Simulation summary

Calculations on neutral Ru on the Nb site (RuNb) (next to 4 Nb and 4 Ru) in Nb₃Ru [P4/mmm, #123] (32-atom cell, Ru-rich) with DFT-PBEsol yield a defect formation energy of 0.5 eV. Calculations on a neutral La-site vacancy (VLa) in LaPt₃Al₂ [P6/mmm, #191] (36-atom cell, from the pure elements) with MACE-MPA-0 (machine-learned potential) yield a defect formation energy of 2.6 eV. With PET-OMat-S (machine-learned potential), we obtain for a neutral In-on-Ru antisite in LaRuIn5 [P4/mmm] (28-atom cell, from the pure elements) a defect formation energy of 0.6 eV. With PET-MAD-S 1.6 (machine-learned potential), we obtain for a neutral Ge vacancy (site 11 of 15) in Ge15C [P1] (32-atom cell, C-rich) (remark: doubtful: a label or description may not fit the structure that was computed) a defect formation energy of 2.2 eV. With DFT-HSE06, we obtain for a neutral P-site vacancy (VP) (site 1 of 6) in ordered NbAs₀.₂₅P₀.₇₅ [Pm, #6] (32-atom cell, from the pure elements) (remark: doubtful: it includes the strain energy of another functional's geometry) a defect formation energy of 4.7 eV. With DFT-PBEsol, we obtain for a neutral N-site vacancy (VN) (site 1 of 5) in ordered In₀.₈Al₀.₂N [Cm, #8] (30-atom cell, from the pure elements) a defect formation energy of 2.0 eV. Calculations on a neutral Ga vacancy (11-fold site) in Pt6Ga8Si [R-3] (30-atom cell, from the pure elements) with DFT-PBEsol yield a defect formation energy of 1.2 eV. Calculations on neutral Pd on the Ga site (PdGa) in ScPd₂AgGa₂ [P-3m1, #164] (36-atom cell, from the pure elements) with DFT-r2SCAN yield a defect formation energy of 0.2 eV. With SevenNet-0 (machine-learned potential), we obtain for a neutral Ti-site vacancy (VTi) (site 3 of 3) in Cr₂Ti₃NbN₆ [P3m1, #156] (48-atom cell, from the pure elements) a defect formation energy of 3.6 eV. Calculations on a neutral F-site vacancy (VF) (site 1 of 2) in Ba₂GeTe₂F₂ [P-4m2, #115] (28-atom cell, from the pure elements) with r2SCAN+SOC yield a defect formation energy of 6.5 eV. Calculations on a neutral vanadium-site vacancy (v(V)) (site 3 of 4) in V₁₅Ru [Pm-3m, #221] (32-atom cell, Ru-rich) with DFT-r2SCAN yield a defect formation energy of 2.8 eV. With DFT-PBEsol, we obtain for a neutral Sn vacancy (site 1 of 2) in Mg4GaSn3 [P4/mmm] (32-atom cell, from the pure elements) (remark: doubtful) a defect formation energy of 0.6 eV.